Computed values

Calculations on CdSe [F-43m] (on the lattice of CdS) with GGA-PBEsol (remark: without LO-TO splitting) yield a maximum zone-center phonon frequency (no LO-TO splitting) of 210 cm-1. As measured, unstrained CdSe (zincblende, F-43m) has a zone-centre TO phonon of 169 cm⁻¹ (300 K).
Calculations on ordered Ta0.25Nb0.75N [Pmm2] (-1.5% equibiaxial strain in (001)) with PET-MAD-S 1.6 (machine-learned potential) yield an E_strained − E_unstrained of 8.101 meV atom⁻¹ and a mean in-plane stress σ∥ (positive = tensile) of -8.282 GPa.
Calculations on RbGe2AsBr2 [P-6m2] with GGA-PBEsol yield an enthalpy of formation of -0.6 eV/atom.
Calculations on Mo2NiAl [Fm-3m] (external pressure of 6 GPa) with SevenNet-l3i5 (machine-learned potential) yield a cell volume per atom of 14 Å³/atom.